* Sn2Al3RhSc3 (P-62m), (10-10) facet, film thickness 18.0 Å: HISS (remark: doubtful: it includes the strain energy of another functional's geometry) surface energy 1.13 J/m2
* PbMgSe2 (C2/m), (100) facet, film thickness 16.2 Å: MS1 (remark: doubtful: it includes the strain energy of another functional's geometry) surface energy 0.54 J/m2